ThAgPO, (100) film, about 8 Å thick (on the ordered crystal's own axes), with Hf for the outermost Th by HSE06 → electron affinity 3.46 eV
intermetallic Rb₃Bi (P6₃/mmc, no. 194), (0001) facet, film thickness 11.6 Å by PBE → E_surf 0.15 J m-2
intermetallic CoCu₂ (Fm3̄m, no. 225) by MACE-MPA-0 (machine-learned potential) → V/N 14.6 Å3/atom
TiTaSi₄ (titanium tantalum silicide) (C2/m, no. 12), (110) facet, film thickness 3.4 Å by r2SCAN → theoretical energy band gap 0.00 eV